- Hf2Cu3Ga [Fmmm], neutral Ga-on-Hf antisite (next to 10 Cu, 2 Ga and 2 Hf), 36-atom cell, from the pure elements: r2SCAN+SOC (remark: doubtful: it includes the strain energy of another functional's geometry) formation energy 1.00 eV
- AuTi10Sb5 [No. 5], neutral Sb monovacancy (next to 2 Au and 8 Ti), 32-atom supercell, elemental reference states: PBEsol formation energy 3.15 eV
- Cd2SnO4 [Pbam], neutral Al interstitial, 28-atom cell, from the pure elements: HSE06 (remark: doubtful: it includes the strain energy of another functional's geometry) formation energy 1.65 eV
- WHfN [No. 156], neutral Hf monovacancy, 27-atom supercell, elemental reference states: PBEsol formation energy 3.32 eV
- Ga4Ti2Sc [No. 139], neutral Ga monovacancy, 28-atom supercell, elemental reference states: MACE-MPA-0 (machine-learned potential) formation energy 2.07 eV
- Sn5Ge5Si2 [No. 8], neutral Si on the Ge site (next to 2 Ge and 2 Sn), 36-atom supercell, elemental reference states: r2SCAN formation energy 0.12 eV
- BiAlMg2O6 [No. 146], neutral Bi monovacancy, 40-atom supercell, elemental reference states: r2SCAN+rVV10 formation energy 9.59 eV
- Ga4Al2PAs5 [R3], neutral Ga-on-P antisite, 48-atom cell, from the pure elements: PBEsol+D3(BJ) (remark: doubtful: it includes the strain energy of another functional's geometry) formation energy 2.33 eV
- Ti3Mn8Al [P3m1], neutral Mn vacancy (site 1 of 4), 36-atom cell, from the pure elements: optB88-vdW (remark: doubtful: it includes the strain energy of another functional's geometry) formation energy 2.81 eV
- Ca2NiSn2 [C2/m], neutral Ni-on-Sn antisite (9-fold site), 30-atom cell, from the pure elements: optB86b-vdW (remark: doubtful: it includes the strain energy of another functional's geometry) formation energy 1.72 eV
- ordered In0.4Ga0.6P0.8As0.2 [No. 8], neutral In on the Ga site (site 1 of 3), 30-atom supercell, elemental reference states: HSE06 (remark: doubtful: it includes the strain energy of another functional's geometry) formation energy 0.28 eV
- Mn3RuS6 [No. 148], neutral Mn monovacancy (site 2 of 2), 30-atom supercell, elemental reference states: PBEsol (remark: not the ground state) formation energy 1.98 eV
- Sn2AuPd8 [No. 71], neutral Pd monovacancy (next to 1 Au, 8 Pd and 3 Sn), 33-atom supercell, elemental reference states: PBEsol formation energy 1.08 eV
- rhombohedral LaGaO3 [R-3c], neutral Ga vacancy, 30-atom cell, from the pure elements: r2SCAN formation energy 9.48 eV
- Nb5Ta2 [No. 12], neutral Ta monovacancy, Nb-rich environment, 28 atoms per supercell: r2SCAN+SOC (remark: doubtful: it includes the strain energy of another functional's geometry) formation energy 3.14 eV
- Al3PtY4 [No. 25], neutral Al on the Pt site, 32-atom supercell, elemental reference states: r2SCAN-L (remark: doubtful: it includes the strain energy of another functional's geometry) formation energy 1.72 eV
- ordered Ge0.75Si0.25 [No. 148], neutral Ge monovacancy, Si-rich environment, 64 atoms per supercell: PBEsol formation energy 0.97 eV
- Sr3Ca5 [R-3m], neutral Ca vacancy (site 1 of 3), 32-atom cell, Ca-rich: HSE06 (remark: doubtful: it includes the strain energy of another functional's geometry) formation energy 1.23 eV
- AlCu2Pt4Ru [No. 123], neutral Al on the Cu site (next to 4 Al and 8 Pt), 32-atom supercell, elemental reference states: r2SCAN formation energy -1.73 eV
- AuSr6N [No. 12], neutral N monovacancy, 32-atom supercell, elemental reference states: SOGGA (remark: doubtful: it includes the strain energy of another functional's geometry) formation energy 1.28 eV
- Mg3Pb4Se7 [C2/m], neutral Mg vacancy (site 1 of 2), 42-atom cell, from the pure elements: GAM (remark: doubtful: it includes the strain energy of another functional's geometry) formation energy 1.81 eV
- Pt4LaGe12 [No. 204], neutral Ge on the Pt site, 34-atom supercell, elemental reference states: rev-vdW-DF2 (remark: doubtful: it includes the strain energy of another functional's geometry) formation energy 1.73 eV
- Al3CuMg3Ge2 [No. 157], neutral Al monovacancy, 27-atom supercell, elemental reference states: HSE06 (remark: doubtful: it includes the strain energy of another functional's geometry) formation energy 0.84 eV
- Si [P21/m], neutral Si vacancy (site 3 of 9), 36-atom cell, from the pure elements: r2SCAN (remark: doubtful: the cell, or its vacuum, may be too small for this result) formation energy 3.11 eV
- CdZnSeTe [P1], neutral Te vacancy (site 1 of 4), 32-atom cell, from the pure elements: r2SCAN+D3(BJ)-ATM (remark: doubtful: it includes the strain energy of another functional's geometry) formation energy 3.16 eV
- ordered PtSSe0.5Te0.5 [No. 156], neutral interstitial H atom, 36-atom supercell, elemental reference states: r2SCAN+D3(BJ) formation energy 0.51 eV
- Bi3GaAg3S8 [No. 166], neutral Ga self-interstitial, 30-atom supercell, elemental reference states: HSE06 (remark: doubtful: it includes the strain energy of another functional's geometry) formation energy -1.46 eV
- Cd2La2PSbO2 [No. 99], neutral La monovacancy (site 1 of 2), 32-atom supercell, elemental reference states: N12 (remark: doubtful) formation energy 6.15 eV
- SnPb3SSe3 [No. 38], neutral Se self-interstitial, 32-atom supercell, elemental reference states: MS-PBEl (remark: doubtful: it includes the strain energy of another functional's geometry) formation energy 1.45 eV
- TaIrCo6 [P4/mmm], neutral Co vacancy (next to 8 Co and 4 Ir), 32-atom cell, from the pure elements: PBEsol formation energy 2.15 eV
- PdPt6Mg [No. 225], neutral Pt on the Pd site, 32-atom supercell, elemental reference states: r2SCAN formation energy 0.04 eV
- ordered Cs0.5Rb0.5Te0.5Se0.5 [No. 156], neutral Se monovacancy, 36-atom supercell, elemental reference states: AM05 (remark: doubtful: it includes the strain energy of another functional's geometry) formation energy 0.70 eV